Computed values

GGA-PBE run on Mg3Hg3Se5S (Cm), +1% biaxial strain in the (001) plane (remark: doubtful: the gap is so narrow that the bands may be inverted) finished: hole mass (harmonic mean over directions) = 0.137 m_e
GGA-PBEsol run on ordered Mg0.4Zn0.6O (Imm2), -1% uniaxial strain along [100] finished: hole mass (harmonic mean over directions) = 1.162 m_e, energy relative to the unstrained cell = 0.473 meV/atom, uniaxial stress, positive in tension = -1.194 GPa
r²SCAN run on cubic perovskite caesium calcium bromide (remark: doubtful) finished: hole mass (harmonic mean over directions) = 1.393 m_e
GGA-PBE run on WO3 (Im-3), +1.8% shear strain between [001] and [110] (remark: doubtful) finished: hole mass (harmonic mean over directions) = 1.903 m_e
GGA-PBE run on HgBaO2 (R-3m), +2.4% uniaxial strain along [1-100] (remark: doubtful) finished: hole mass (harmonic mean over directions) = 1.354 m_e
GGA-PBE run on ordered Ga0.5Al0.5As (P3m1), at 1.5 GPa finished: hole mass (harmonic mean over directions) = 0.163 m_e
GGA-PBE run on Sc2InAlN4 (R-3m) finished: hole mass (harmonic mean over directions) = 0.651 m_e
GGA-PBE run on Cu4NBr (P-43m) (remark: doubtful) finished: hole mass (harmonic mean over directions) = 1.124 m_e
PBE+D2 run on ordered CaZr0.5Ti0.5O3 (P4/mmm) (remark: doubtful) finished: hole mass (harmonic mean over directions) = 1.328 m_e
mBJ run on Ti4Pt3NiGe4 (R3m), -1.5% biaxial strain in the (0001) plane finished: hole mass (harmonic mean over directions) = 0.806 m_e
GGA-PBE run on α-sodium hydroxide (Cmcm) (remark: doubtful) finished: hole mass (harmonic mean over directions) = 1.427 m_e
r²SCAN run on ordered Ga0.5AlIn0.5O3 (R3), +0.75% shear strain between [1-100] and [0001] (remark: doubtful) finished: hole mass (harmonic mean over directions) = 1.843 m_e
WC run on Li2NbAsO6 (R3) (remark: doubtful) finished: hole mass (harmonic mean over directions) = 2.880 m_e
r²SCAN run on vacancy-ordered double perovskite rubidium hexachlorostannate (remark: doubtful) finished: hole mass (harmonic mean over directions) = 1.578 m_e
r²SCAN run on 6H-ZnSe (P63mc), +3% uniaxial strain along [1-100] finished: hole mass (harmonic mean over directions) = 0.297 m_e; vs measured: unstrained ZnSe (F-43m): hole mass = 0.6 m_e (density-of-states)
GGA-PBE run on ordered Hf0.25Zr0.25Ti0.5O2 (Pmm2), +3% shear strain between [001] and [010] finished: hole mass (harmonic mean over directions) = 1.866 m_e
GGA-PBE run on CaZnSn2O6 (R3) finished: hole mass (harmonic mean over directions) = 2.286 m_e
TASK run on SnTiBa2O6 (Pmm2), +1.6% uniaxial strain along [001] (remark: doubtful) finished: hole mass (harmonic mean over directions) = 1.232 m_e
GGA-PBE run on CdSnO3 (C2/m) (remark: doubtful) finished: hole mass (harmonic mean over directions) = 2.080 m_e
GGA-PBEsol run on Ca2K3SbO6 (Fddd), +2.25% shear strain between [001] and [010] (remark: doubtful) finished: hole mass (harmonic mean over directions) = 2.634 m_e
PW91 run on ordered Ga0.5Al0.5N (Pmn2_1), -3% biaxial strain in the (100) plane finished: hole mass (harmonic mean over directions) = 0.601 m_e
vdW-DF-cx run on Zn2Na2CSe (P4mm), -1.2% uniaxial strain along [001] finished: hole mass (harmonic mean over directions) = 0.797 m_e
PBE+D3 run on Ge2SiN4 (Cc) (remark: doubtful) finished: hole mass (harmonic mean over directions) = 1.336 m_e
LDA run on Al3P2As (P3m1) finished: hole mass (harmonic mean over directions) = 0.311 m_e, shear modulus (Hill average) = 47.03 GPa, Young's modulus (Hill average) = 118.8 GPa, elastic constant C11 = 155.4 GPa, elastic constant C12 = 52.58 GPa